Simulation summary

vdW-DF-cx gives BaMnNiSb2 (F222, no. 22) a net magnetization of 0.7 μB/atom.

PBEsol+SOC predicts that TiAlAg2 (Cmcm, no. 63) (remark: doubtful: it includes the strain energy of another functional's geometry) has an enthalpy of mixing ΔH_mix from the P63/mmc end members TiAg3 and TiAl3 of -66.06 meV atom⁻¹.

AM05 predicts that Sr2SbBr (P4/mmm, no. 123) (remark: without LO-TO splitting) has a top zone-centre optical mode of 146 1/cm.

DFT-PBEsol gives TiGaTa2C4 (P2/m, no. 10) a lowest optical phonon frequency at Γ (imaginary shown as negative) of 52.67 1/cm, an electron-phonon coupling parameter of 0.587 and an average distance an electron travels between collisions at room temperature of 5.442 nm.

MACE-MPA-0 (machine-learned potential) gives Sc2TiAlC (P4/mmm, no. 123) a lowest optical phonon frequency at Γ (imaginary shown as negative) of 139.3 1/cm.

hybrid DFT (HSE06) predicts that Ag2CuZn (C2/m, no. 12) has a calculated bandgap energy of 0.0 eV.

OFR2 predicts that GaAl3N4 (C2/m) (-1% biaxial strain in the (001) plane) has a strain energy per atom of 3.172 meV atom⁻¹ and a direction-averaged in-plane stress σip (positive for tension) of -5.795 GPa.

HSE06+D3(BJ) gives GeAsSe (Pnna) (+2.25% uniaxial strain along [010], other dimensions held) a calculated lowest direct band-gap energy E_dir of 2.390 eV.

hybrid DFT (HSE06) gives BiSeO (I4/mmm, no. 139) (under 4 GPa pressure) a cell length a of 3.929 Å, a lattice constant c of 15.19 Å, a density of 8.606 g/cm3, an average nearest-neighbor distance ⟨dNN⟩ of 2.323 Å, a shortest Se–neighbor distance in the first coordination shell of 2.312 Å and a maximum first-shell Se–neighbour separation r_max of 2.312 Å.

DFT (r2SCAN) gives YSc3In4 (I4/mmm, no. 139) a lowest optical phonon frequency at Γ (imaginary shown as negative) of 28.44 1/cm.

DFT-PBEsol gives NaAg3ZrSe4 (P-43m, no. 215) ((111) biaxial strain, ε = -2%) a mean atomic volume of 26 A^3/atom.

hybrid DFT (HSE06) gives scandium(III) sulfide (C2/m, no. 12) a calculated bandgap energy of 2.1 eV. When Sc2S3 (Fddd) is measured, the band gap is 2.8 eV.